Relaxed structures from a DFT study of the gas-phase protolysis MoBr4 + N2H4 → Mo(NH2NH)Br3 + HBr

They can include metastable forms and fragments. Learned potentials proposed many of the starting structures.

A free molecule (3 Br, 3 H, 1 Mo and 2 N atoms, triplet), relaxed in ωB97X-D3(BJ):
9
pbc="F F F"
Mo 0.213 0.29 0.895
Br -0.482 1.949 2.512
Br -0.577 -1.73 1.933
Br 2.597 0.567 0.751
N -0.588 0.634 -0.809
H -1.549 0.712 -1.122
N 0.08 -0.568 -1.111
H 0.805 -0.463 -1.812
H -0.499 -1.391 -1.237

A free molecule (3 Br, 3 H, 1 Mo and 2 N atoms, singlet), relaxed in ωB97X-D3(BJ):
9
pbc="F F F"
Mo 0.197 -0.845 0.426
Br -0.732 -2.35 2.07
Br 0.737 -2.25 -1.444
Br 2.008 0.092 1.699
N -1.068 0.493 -0.082
H -1.591 1.19 0.436
N 0.046 0.949 -0.812
H -0.09 0.926 -1.816
H 0.494 1.794 -0.476

The reactants' complex (4 Br, 4 H, 1 Mo and 2 N atoms, triplet), relaxed in ωB97X-D3(BJ):
11
pbc="F F F"
Mo -0.021 -0.622 -1.181
Br -0.087 -2.421 0.405
Br -2.113 0.293 -1.899
Br 1.915 0.789 -1.316
Br 0.441 -1.958 -3.137
N 0.438 0.673 1.754
H 1.332 0.955 1.357
H 0.565 -0.299 2.028
N -0.478 0.635 0.635
H -1.381 0.353 1.012
H -0.613 1.601 0.341
